Calculated properties

r2SCAN gives monoclinic Na₂MgZrTe₄ in P2/m (remark: doubtful) a conduction-band effective mass of 0.33 m0.
r2SCAN predicts that tetragonal GaAl₂N₃ in I4/mmm ((001) plane strained biaxially by +1.6%) has a lattice strain perpendicular to the (001) planes of -1.313 %.